Computed values

1. TaZn2 (space group Fd-3m): PBEsol mean density of states in a window of roughly ±0.2 eV centred on EF 0.392 states/eV per atom, polycrystalline shear modulus in the Voigt-Reuss-Hill approximation 105.0 GPa, Hill Young's modulus EH 261.8 GPa, elastic stiffness coefficient c11 316.2 GPa, elastic stiffness coefficient c12 99.89 GPa, elastic stiffness coefficient c44 103.0 GPa
2. Cu5Sn (space group Cmmm), at 12 GPa: PET-OMat-S (machine-learned potential) cell volume per atom 12.5 Å³/atom
3. Nb2Co7 (space group C2/m), (100)-plane biaxial strain: -1.6%: r2SCAN mean density of states in a window of roughly ±0.2 eV centred on EF 1.186 states/eV per atom, degree of spin polarisation around EF -48.93 %, maximum local spin moment 1.483 μ_B
4. TaTi2Se4Te2 (space group P3m1), (0001)-plane biaxial strain: -2%: r2SCAN+D3(BJ) cell volume per atom 23.7 Å³/atom